Computed values

* a free-standing (101) film of 4 cation layers cut from polar orthorhombic (Pca21) ZrO2, polar axis c, with 1 × (OH⁻ added on the positive face and H⁺ added on the negative face) per 37 Å² cell: r2SCAN on r2SCAN+rVV10 geometries (remark: not checked against measurements) surface energy σ (mean of both faces, relative to the crystal and free H2O at 0 K) 1.18 J m⁻², E_rel w.r.t. monoclinic P21/c bulk and H2O(g) at 0 K 733.4 meV per cation, polymorph energy of the bulk from which the slab was cut, measured from the monoclinic (P21/c) bulk 50.0 meV per cation, formation energy per pair of surface charges from the clean film and H2O (negative when energetically favoured) -2.593 eV
* slab model of the tetragonal HfO2 (101) surface (P42/nmc, free-standing, 2 cation layers), orientation given in the axes of a 3.6 × 3.6 × 5.2 Å cell, both faces clean: one-shot HSE06 on r2SCAN+rVV10 orbitals and geometries (remark: not checked against measurements) surface energy σ (mean of both faces) 1.14 J m⁻², energy with respect to the bulk monoclinic (P21/c) phase 950.9 meV per cation, polymorph energy of the bulk from which the slab was cut, measured from the monoclinic (P21/c) bulk 155.5 meV per cation
* a free-standing (110) film of 6 cation layers cut from polar orthorhombic (Pca21) Hf0.5Zr0.5O2, polar axis c, Hf and Zr in alternate planes, bare: PBEsol on r2SCAN+rVV10 geometries (remark: not checked against measurements) surface energy σ (mean of both faces) 1.57 J m⁻², energy with respect to the bulk monoclinic (P21/c) phase 658.6 meV per cation, polymorph energy of the bulk from which the slab was cut, measured from the monoclinic (P21/c) bulk 55.8 meV per cation, unsigned vacuum potential jump ΔV_vac between opposite faces 0.00 eV